{"formula": "Co2Pt2Ni3", "sg": "C2/m, monoclinic", "case": "(100) face, 12.0 Å film", "xc": "BEEF-vdW", "WF [eV]": 4.9}
{"formula": "AgAl6", "sg": "R-3m, rhombohedral", "case": "(11-20) face, 5.7 Å film", "xc": "hybrid DFT (HSE06)", "WF [eV]": 4.2}
{"formula": "Fe2Ir3", "sg": "R-3m", "case": "(10-11) surface, 9.2 Å film", "xc": "DFT (r2SCAN)", "WF [eV]": 4.9}
{"formula": "Zr2FeSi2", "sg": "P4/mbm, tetragonal", "case": "(100) face, 9.2 Å film", "xc": "r2SCAN+rVV10", "WF [eV]": 3.8}
{"formula": "NbPtCu", "case": "(11-20) film, about 9 Å thick, with Mn for the outermost Cu", "xc": "hybrid DFT (HSE06)", "WF [eV]": 4.7}
{"formula": "Ti4In", "case": "(010) film, about 8 Å thick ({001} on the underlying tetragonal axes), with Sn for the outermost In", "xc": "DFT (r2SCAN)", "remark": "doubtful", "WF [eV]": 4.0}
{"formula": "Pt3Zn2", "sg": "R-3m, rhombohedral", "case": "(10-11) face, 9.7 Å film", "xc": "BEEF-vdW", "WF [eV]": 5.1}
{"formula": "YTiF6", "sg": "Fm-3m, cubic", "case": "(001) face, 4.1 Å film", "xc": "DFT-PBEsol", "WF [eV]": 3.8}